Simulation summary

trigonal Cd1 Mg2 S4 Zn1 in No. 156, P3m1 atomic arrangement with 30% mixed pairs
functional: SCAN+rVV10
remark: doubtful: it includes the strain energy of another functional's geometry
energy relative to the P3m1 order with 20% unlike pairs: 1.537 meV/atom

tetragonal Pd6 Ta1 Zn1 in No. 123, at 12 gigapascals
functional: HSE
volume: 14.1 Å³ per atom

orthorhombic Al1 Ga2 N3 in No. 36, [001] axis strained uniaxially by -1.5%
functional: PET-OMAD-S (machine-learned potential)
volume: 11.0 Å³ per atom

cubic Co4 Nb1 W1 in No. 216
functional: vdW-DF2
formation energy: -0.05 eV per atom

triclinic C6H10Cl4N4Pt in No. 2
functional: M05
theoretical band gap: 5.14 eV

monoclinic Ag2 Au1 Sn4 in No. 12
functional: r²SCAN
formation energy: 0.03 eV per atom

Ti5Co6Ni in Immm, at 1.5 GPa
functional: r²SCAN
volume: 12.2 Å³ per atom

cubic In2 O1 Sr6 in No. 225, [111] axis strained uniaxially by +0.5%
functional: DFT-LDA
density of states within about 0.2 eV of the Fermi level: 1.238 states/eV per atom

tetragonal Ag12 Cr2 Mo1 in No. 87
functional: DFT-LDA
density of states within about 0.4 eV of the Fermi level: 0.574 states/eV per atom
spin polarisation near the Fermi level: 33.88 %
largest spin moment on one atom: 3.689 μB

orthorhombic Ca1 Ge1 Ir1 Sn1 in No. 36, at 2 gigapascals
functional: PET-OMat-S (machine-learned potential)
volume: 20.5 Å³ per atom

rhombohedral lutetium scandate (LuScO3) in No. 160
functional: B3LYP
theoretical smallest direct gap: 5.400 eV

Mn5Cu in Cmmm
functional: GGA-PBEsol
bulk modulus: 171 GPa